With r²SCAN+rVV10, we obtain for a surface Al atom (bonded to 8 Al, and to N of the adsorbate; level with the adsorbate-free surface's top heavy atom; one of 2 alike) beside the adsorbed product of the step N2H4 → NHNH2* + H* (N2H4 dissociates at a bond to H) on clean Al(111) surface (adsorption density 0.91 nm⁻²) (remark: the product may have lower forms) a d_min(Al–Al) of 2.73 Å, a length of the longest aluminum–aluminum bond of 2.91 Å and an Al–N(ads) bond length of 2.03 Å.